{"formula": "Be-doped BP (F-43m, 6.25% of B sites substituted, 2.7×10²¹ cm⁻³)", "case": "without spin-orbit coupling, periodic arrangement of neutral dopant atoms, undoped bulk r2SCAN cell dimensions", "xc": "HSE06 on r2SCAN geometries", "remark": "not checked against measurements", "VBM position above E_F in the charged, jellium-compensated undoped cell with the same hole count [eV]": 0.577}
{"formula": "Sn-doped InAs (F-43m, 6.25% of As sites substituted, 1.1×10²¹ cm⁻³)", "case": "regular array of uncharged dopant atoms, r2SCAN+rVV10-optimized cell of the undoped host, spin-orbit effects omitted", "xc": "TASK on r2SCAN geometries", "remark": "not checked against measurements", "VBM position above E_F in the charged, jellium-compensated undoped cell with the same hole count [eV]": 0.290}
{"formula": "InSb (F-43m) with C on 1.56% of the Sb sites (2.3×10²⁰ cm⁻³)", "case": "periodic array of neutral dopants, at the undoped r2SCAN+rVV10 lattice, no spin-orbit coupling", "xc": "LAK on r2SCAN geometries", "remark": "not checked against measurements", "hole Fermi energy E_v − E_F of the undoped host at equal hole density in the rigid-band approximation [eV]": 0.126, "rigid-band DOS at E_F of the host at the same p-type carrier concentration [per eV per cm³]": 2.8e+21}
{"formula": "2H-MoS2 (space group P63/mmc) with Nb replacing 3.12% of the Mo atoms (5.8×10²⁰ cm⁻³)", "case": "layered bulk, periodic dopants (q = 0), undoped r2SCAN+rVV10 cell, w/o SOC", "xc": "r2SCAN on r2SCAN+rVV10 geometries", "remark": "not checked against measurements", "E_V − E_F [eV]": 0.296, "conduction band minimum relative to the Fermi level [eV]": 1.293}
{"formula": "GaSb (F-43m) with Mg on 6.25% of the Ga sites (1.1×10²¹ cm⁻³)", "case": "periodic array of neutral dopants, at the undoped r2SCAN+rVV10 lattice, no spin-orbit coupling", "xc": "HSE06 on r2SCAN geometries", "remark": "not checked against measurements", "E_V − E_F [eV]": 0.359, "conduction band minimum relative to the Fermi level [eV]": 1.246}
{"formula": "γ-InSe:Cd (R3m) with 6.25% of In replaced by Cd (1.1 × 10^21 cm^-3)", "case": "no SOC, bulk layered, periodic neutral dopants at the undoped r2SCAN+rVV10 lattice constants, 3m site beside 3 Se and 1 In, lower half of the layer in z", "xc": "LAK on r2SCAN+rVV10 geometries", "remark": "not checked against measurements; another form is close in energy, and other methods may prefer it", "VBM position above E_F in the charged, jellium-compensated undoped cell with the same hole count [eV]": 0.461}
{"formula": "InAlP2 (P-4m2) with Cd on 3.12% of the In sites (3.4×10²⁰ cm⁻³)", "case": "ordered alloy, periodic array of neutral dopants, at the undoped r2SCAN lattice, no spin-orbit coupling", "xc": "LAK on r2SCAN geometries", "remark": "not checked against measurements", "VBM position above E_F in the charged, jellium-compensated undoped cell with the same hole count [eV]": 0.141}
{"formula": "C-doped GaAlAs2 (P-4m2, 3.12% of As sites substituted, 6.8×10²⁰ cm⁻³)", "case": "periodically doped ordered alloy, neutral impurities, r2SCAN cell parameters from before doping, excluding SOC", "xc": "LAK on r2SCAN geometries", "remark": "not checked against measurements", "E_V − E_F [eV]": 0.176, "conduction band minimum relative to the Fermi level [eV]": 1.946}